Calculated properties

crystal	symmetry	method	remark	ΔE relative to P3m1 [meV per atom]
HgPbSe2	Pnma	DFT-LDA	doubtful: it includes the strain energy of another functional's geometry	-0.57